First-principles data

crystal & space group & case & functional & remark & result & experimental value \\
\hline
ordered AlP0.2Sb0.8 & I-4 & +1.2% (001) biaxial strain & EV93 & - & calculated energy gap 1.54 eV & - \\
intermetallic MgCuAl & I4mm & using the MgZnAl cell parameters & PBEsol & - & ρλ along the c-axis 8.631 10⁻¹⁶ Ω m² & - \\
yttrium aluminum oxide YAlO3 & Imma & - & r2SCAN+D3(BJ) & - & total (electronic + ionic) dielectric constant 21.3 & YAlO3 (Pnma): static permittivity = 16 (300 K, at 10 GHz) \\
PbGeS2 & R-3m & - & TASK & - & calculated direct gap Eg,dir 0.780 eV & - \\
intermetallic W5Ag & Cmmm & +2% (001) biaxial strain & r2SCAN & - & maximum first-shell W–neighbour separation r_max 3.308 Å; lattice strain perpendicular to the (001) planes -1.839 % & - \\
cesium aluminum hydride Cs2AlH5 & P4/mmm & - & SevenNet-0 (machine-learned potential) & - & single-crystal elastic constant C44 11.10 GPa; ν (Hill average) 0.205; longitudinal sound speed in the polycrystalline material 3.148 km/s; polycrystalline transverse sound velocity 1.919 km/s; elastic Debye temperature θD 228.6 K & - \\
CsRbGeBr2Cl2 & I4mm & - & PET-MAD-S 1.6 (machine-learned potential) & - & mean atomic volume 36.3 A^3/atom & - \\
Cd3STe2 & Imm2 & -3% (001) biaxial strain & Stillinger-Weber (force field) & without LO-TO splitting & highest phonon wavenumber at q = 0 (without LO–TO splitting) 355 cm⁻¹ & - \\